Simulation summary

Q: What does r2SCAN give for the (110) surface of Ti2NbPd [P4/mmm] (4.5 Å film)?
A: The density of states within about 0.2 eV of the Fermi energy is 1.611 states/eV per atom.

Q: What does HSE06 give for Ru2InPb3 intermetallic [Fmmm, No. 69] (remark: doubtful: the cell and its end members may not have kept one structure)?
A: The formation energy referenced to the P4/mmm phases of RuIn2 and RuPb2 is 15.23 meV atom⁻¹.

Q: What does LDA give for a (001) slab of Au2Cu intermetallic (about 11 Å thick, with Zn for the outermost Au)?
A: The density of states within about 0.2 eV of the Fermi energy is 0.306 states/eV per atom.

Task: estimate the r2SCAN result for S-site As (As_S) (site 3 of 4) in Hf3NbS8 (hafnium niobium sulfide) [P-3m1, No. 164] (1 in 24).
Answer: density of states within about 0.4 eV of the Fermi energy 0.337 states/eV per atom